Calculated properties

We ran Boltzmann equation in r²SCAN+rVV10 on cubic HgCd$_3$Te$_4$ (space group P-43m) (temperature: 300) and found that its average lattice thermal conductivity at 300 K from the Boltzmann transport equation with r2SCAN is 1.22 W/(m·K), its r2SCAN BTE phonon thermal conductivity κ$_{ph}$ in the direction of poorest heat conduction at 300 K is 1.22 W/(m·K), its ratio of maximum to minimum directional lattice thermal conductivity at 300 K from the Boltzmann transport equation with the r2SCAN functional is 1.00, its mean relative phonon linewidth at 300 K (dispersion-corrected r2SCAN) is 4.1 % and its ratio of coherence conductivity κ$_c$ to total lattice thermal conductivity κ$_L$ at 300 K (BTE with the r2SCAN functional) is 7.98 %.